DFT results

Calculations on a sheet of Sn2STe (+1% biaxial strain in its plane) with LAK yield an ionization potential of 4.23 eV.

With CHGNet 0.3.0 (machine-learned potential), we obtain for chalcopyrite magnesium silicon nitride a lowest optical phonon at the zone centre (negative if imaginary) of 216.0 cm⁻¹.